Simulation summary

Mn$_{2}$GeCl$_{6}$ (C2/m), spins up-down-up-down by r2SCAN+rVV10 -> largest on-site spin moment 4.440 μB, energy relative to the ferromagnetically initialized state -0.232 meV per Mn atom